First-principles data

PBEsol gives the band of the rock of CH2 bonded to C and O (the highest in wavenumber of 3 such; one mode per cell) at the reacting site after the step O-HfCl3* + glycol → O-HfCl2(OCH2CH2OH)* + HCl (earlier: HfCl4 binds at O-H and loses Cl as HCl) on low-cristobalite SiO<sub>2</sub>(101) (single-silanol coverage: 4.9 nm⁻²) (1.6 nm² supercell) (remark: not checked against measurements; another conformer than in r2SCAN+rVV10; the product may have lower forms) an infrared intensity (per cell, field normal to the surface) of 6.6 km/mol.